{"compound": "the reaction MoBr4(g) + 4/3 (CH3)2NNH2(g) → Mo(s) + 4/3 CH3NCH2(g) + 2/3 N2(g) + 4 HBr(g)", "method": "CCSD(T) with measured sublimation enthalpies", "change in enthalpy on reaction, ΔH, at 298 K [eV]": -0.19}
{"compound": "the reaction Ru(Me-amd)2(CO)2(g) + 4 NH3(g) → Ru(s) + 8 HCN(g) + 2 CO(g) + 11 H2(g)", "system": "Me-amd: N,N'-dimethylacetamidinate", "method": "CCSD(T) with measured sublimation enthalpies", "change in enthalpy on reaction, ΔH, at 298 K [eV]": 13.21}
{"compound": "reaction Ir(cod)Cp(g) + 13/2 N2H4(g) → Ir(s) + 13 HCN(g) + 15 H2(g)", "system": "cod: 1,5-cyclooctadiene", "method": "ωB97M-V with measured sublimation enthalpies", "remark": "this method missed its lab check", "change in enthalpy on reaction, ΔH, at 298 K [eV]": 10.92}
{"compound": "the reaction Rh(acac)(CO)2(g) + 27/4 O2(g) → Rh(s) + 7 CO2(g) + 7/2 H2O(g)", "system": "acac: acetylacetonate", "method": "ωB97M(2) with measured sublimation enthalpies", "remark": "the same calculation in ωB97M-V missed its lab check", "change in enthalpy on reaction, ΔH, at 298 K [eV]": -29.90}